Computed values

compound & symmetry & case & method & remark & N(E) within ~0.4 eV of EF [states/eV per atom] \\
\hline
W2Mo3Si3 & C2/c & - & DFT (PBEsol) & - & 0.587 \\
TiZrHfSe6 & P3m1, no. 156 & - & r2SCAN meta-GGA & - & 0.142 \\
WHfN2 & P-6m2, no. 187 & Cl dopant on a N site (ClN), 1 of 18 replaced & rev-vdW-DF2 & - & 0.271 \\
AlNb2TiC2 & P3m1, no. 156 & neutral Al-on-Ti antisite defect (AlTi) (6-fold site), 48-site supercell & DFT (PBEsol) & - & 0.348 \\
Pb3In3Na2 & Pmmm, no. 47 & - & DFT (PBE) & - & 0.502 \\
Sn2SiGe3 & P3m1, no. 156 & - & DFT (PBE) & - & 0.091 \\
Mo3TiS8 & P-6m2, no. 187 & Nb dopant on a Mo site (NbMo) (site 2 of 2), 8.33% Nb substitution & GFN1-xTB (tight binding) & doubtful: it relaxed to a cell whose proportions differ from the given one's by over 8% & 0.396 \\
anti-ThCr2Si2-type BiLa2O2 & - & Lu dopant on a La site (LuLa), 10% Lu substitution & r2SCAN meta-GGA & - & 0.167 \\
RuMo7N8 & P-3m1, no. 164 & - & PBE+D2 & - & 0.489 \\
WThB4 & Cmmm, no. 65 & - & r²SCAN+SOC & - & 0.295 \\
Nb5C2N3 & Cm & Hf substituting for Nb (site 3 of 5), 1 in 15 & DFT (PBE) & - & 0.485 \\
MoTiS3Se & P3m1, no. 156 & - & DFT-LDA & doubtful & 0.279 \\